DFT results

| crystal | symmetry | method | remark | hole mass (harmonic mean over directions) [m_e] |
|---|---|---|---|---|
| Bi2O6RuTi | R-3 | DFT (PBEsol) | doubtful: the gap is so narrow that the bands may be inverted | 1.557 |
| ZrSiC2 | P63mc | DFT (r2SCAN) | - | 0.268 |
| O4Ru | C2/c | vdW-DF-C09 | doubtful | 2.226 |
| Hf5N8Si | F-43m | SCAN | - | 0.709 |